Ti2N [P42/mnm], Na migration by the vacancy mechanism, on Ti's site, paired with a vacancy of Ti, rich limits set by the pure elements or spontaneous vacancies, ignoring other compounds by r2SCAN (remark: this method missed its lab check; diffusion in real samples may be far faster) => activation energy of diffusion with equilibrium vacancies (Ti-rich) 5.92 eV, activation energy of diffusion with equilibrium vacancies (N-rich) 3.71 eV